Computed values

## (010) Ag2TeS3 surface (#9), 17.0 Å film
HSE results
mean distance to the closest neighbouring atom: 2.420 Å
slab thickness d between the centres of the outermost atoms: 16.58 Å
smallest interatomic separation: 2.333 Å

## (0001) Pt2NiCu9 surface (#164), 18.8 Å film
r²SCAN results
mean distance to the closest neighbouring atom: 2.533 Å
slab thickness d between the centres of the outermost atoms: 16.74 Å
smallest interatomic separation: 2.516 Å